With r²SCAN, we obtain for a (114)-oriented surface of monoclinic Tb₃Ga₈ (space group No. 12) an electron work function of 4.08 eV. Calculations on the (041) surface of Fe2CoB2 (space group Cmmm) with r²SCAN yield an electron work function of 4.75 eV. Calculations on the (11-20) surface of Zr5Sn3B (space group P63/mcm) with r²SCAN yield an electron work function of 4.30 eV. Calculations on the (211) surface of Pt8Zn (space group I4/mmm) with r²SCAN yield an electron work function of 5.15 eV. Calculations on the (110) surface of Sc3TaCo4 (space group P4/mmm) with r²SCAN yield an electron work function of 4.11 eV. With r2SCAN+rVV10, we obtain for a (011)-oriented surface of orthorhombic NaIn₂Ga (space group No. 62) an electron work function of 3.25 eV. Calculations on a (102̄)-oriented surface of monoclinic Mn₃Al₂B₂ (space group No. 10) with r²SCAN yield an electron work function of 3.78 eV. Calculations on a (101)-oriented surface of tetragonal Co₄Be₃B (space group No. 123) with GGA-PBEsol yield an electron work function of 4.59 eV. With r²SCAN, we obtain for the (013) surface of LaNi5Ge2 (space group Immm) (no spin) an electron work function of 3.94 eV. With r2SCAN+D4, we obtain for a (201̄)-oriented surface of monoclinic Nb₂PtTe₆ (space group No. 12) an electron work function of 4.74 eV. Calculations on the (11-22) surface of Ti6ON (space group P-31c) with r²SCAN yield an electron work function of 3.97 eV. With r²SCAN, we obtain for a (001)-oriented surface of orthorhombic Hf₂ZnN (space group No. 63) an electron work function of 3.51 eV. With r²SCAN, we obtain for the (010) surface of MnFe5Al6 (space group Cmmm) an electron work function of 4.59 eV. Calculations on a (101)-oriented surface of orthorhombic Sc₃CoSi₂ (space group No. 62) with r²SCAN yield an electron work function of 3.16 eV. With r²SCAN, we obtain for a (210)-oriented surface of cubic MnFeCo₂ (space group No. 225) an electron work function of 4.12 eV. Calculations on a (111)-oriented surface of tetragonal Zr₅In₄Al (space group No. 123) with r²SCAN yield an electron work function of 3.79 eV. With r²SCAN, we obtain for a (101)-oriented surface of monoclinic Ba₃Ge₂N₂ (space group No. 11) an electron work function of 2.27 eV. With r²SCAN, we obtain for a (001)-oriented surface of tetragonal Fe₄CoSiB₂ (space group No. 140) an electron work function of 4.59 eV. With r²SCAN, we obtain for a (111)-oriented surface of cubic Pd₃CdH (space group No. 221) an electron work function of 4.87 eV. With r²SCAN, we obtain for the (111) surface of Sc2RuIr (space group Fm-3m) an electron work function of 3.66 eV. Calculations on a (110)-oriented surface of tetragonal RhCu₂Ga₇ (space group No. 128) with r²SCAN yield an electron work function of 4.23 eV. With r²SCAN, we obtain for the (01-15) surface of Na3Pt7B2 (space group R-3m) an electron work function of 4.14 eV. With r²SCAN, we obtain for a (011̄1)-oriented surface of trigonal Rh₂Ag (space group No. 164) an electron work function of 4.86 eV. Calculations on a (011)-oriented surface of orthorhombic Ce₂Co₃Ga₅ (space group No. 72) with r²SCAN yield an electron work function of 3.67 eV. With r2SCAN+rVV10, we obtain for a (116)-oriented surface of tetragonal ThPd₅Ag₂ (space group No. 139) an electron work function of 4.07 eV. Calculations on the (112) surface of BaPd2As2 (space group P4/mmm) with r²SCAN yield an electron work function of 3.38 eV. With r2SCAN+rVV10, we obtain for a (101̄2)-oriented surface of Nb₄SiC₃ MAX phase an electron work function of 3.68 eV. Calculations on the (011) surface of Y2Pt (space group Pnma) with r²SCAN yield an electron work function of 2.85 eV. With r2SCAN+rVV10, we obtain for the (1-10) surface of CuS2Br6 (space group P-1) an electron work function of 5.64 eV. With r²SCAN, we obtain for a (010)-oriented surface of orthorhombic CaNiIn₂ (space group No. 63) (ISPIN = 1) an electron work function of 2.76 eV. Calculations on a (310)-oriented surface of tetragonal Ta₈Mn (space group No. 139) (ISPIN = 1) with r²SCAN yield an electron work function of 3.98 eV. With r²SCAN, we obtain for the (0001) surface of Au2Al3 (space group P-3m1) an electron work function of 4.42 eV.